DFT results

Q: What does PBE give for a 2D sheet of Bi2Se3?
A: The mean nearest-neighbor separation is 2.795 Å, the thickness between the outermost atoms is 6.136 Å, the lattice parameter along the a axis is 4.171 Å, the b is 10.51 Å and the first-shell ⟨d⟩ at the Bi site is 2.925 Å.

Q: What does PBEsol give for AuPdIn [P63/mmc, hexagonal] (at the lattice parameters of AuCoIn)?
A: The mean nearest-neighbor separation is 2.626 Å and the average Pd-site bond length (11 nearest neighbors) is 2.787 Å.

Task: estimate the r2SCAN result for LaPb2TaO6 [C2/m, monoclinic] ((001) biaxial strain, ε∥ = +2.4%, ε⊥ = 0).
Answer: mean nearest-neighbor separation 2.150 Å, smallest first-neighbour distance of tantalum 1.979 Å and maximum first-shell Ta–neighbour separation r_max 2.044 Å

Q: What does PBEsol give for TaNbO5 [Pmm2, orthorhombic] (+3.6% shear deformation between [010] and [100])?
A: The mean nearest-neighbor separation is 1.884 Å, the smallest first-neighbour distance of tantalum is 1.868 Å and the maximum first-shell Ta–neighbour separation r_max is 2.186 Å.